hybrid DFT (HSE06) run on Sr5Mo2P7 (P-1, no. 2) finished: computed least direct gap = 1.05 eV, computed band gap with spin-orbit coupling = 1.01 eV
DFT (r2SCAN) run on Mg8PtSi2 (C2/m, no. 12) finished: reflectance (450 nm) = 68 %, reflectance (550 nm) = 62 %, reflectance (633 nm) = 59 %, reflectance (650 nm) = 58 %
DFT (r2SCAN) run on SrCa3Pd (Amm2, no. 38) finished: electrons per atom (filled shells, Pd 4d) = 9.7, band centre from the Fermi level (filled shells, Pd 4d) = -2.99 eV
DFT (r2SCAN) run on Ca3Pt2Ag (Cmmm, no. 65) finished: mean Bader basin volume (Ca) = 13.3 Å³, mean Bader basin volume (Pt) = 31.9 Å³, mean Bader basin volume (Ag) = 28.4 Å³